First-principles data

WC gives Li3ReO4 (I-42m) (at 10 GPa) a calculated bandgap energy of 0.42 eV.